DFT results

NbTaSr₂F₁₄ (space group Pm), -1.5% biaxial strain in the (001) plane
functional: DFT (PBEsol)
lowest zone-centre optic mode frequency (negative when imaginary): 47.82 cm^-1
orientationally averaged electronic relative permittivity εr,∞: 2.580
long-wavelength refractive index n∞ averaged over polarisation directions: 1.606

In₅N₄As (space group I4̄m2)
functional: PET-OMAD-S (machine-learned potential)
bulk modulus: 108 GPa

Pd₄Ca₂SiGeSb₂ (space group Amm2)
functional: r2SCAN meta-GGA
Debye temperature from elastic wave velocities: 232.3 K

GaAuSTe (space group Cc)
functional: r2SCAN meta-GGA
atomic volume: 26 Å³ per atom

RbPN₂ (space group Fd3̄m)
functional: GAM
Voigt-Reuss-Hill Poisson ratio ν_VRH: 0.223
polycrystalline longitudinal sound velocity: 8.633 km s⁻¹
transverse wave speed cT in a polycrystalline solid: 5.152 km s⁻¹
Debye temperature from elastic wave velocities: 717.2 K

Cd₃Mg₃S₄Se₂ (space group P4mm)
functional: HSE12
calculated lowest direct band-gap energy E_dir: 2.442 eV

BiInLi₂Cl₆ (space group R3̄)
functional: r2SCAN meta-GGA
density: 3.153 g/cc
average nearest-neighbour interatomic distance: 2.633 Å
unit-cell edge length a: 6.631 Å
length of lattice vector c: 22.84 Å
mean Li-site bond distance (CN = 6): 2.611 Å

CdHg2Zn2Se5 (space group R3m)
functional: r2SCAN meta-GGA
hole effective mass (harmonic mean over directions): 0.110 m_e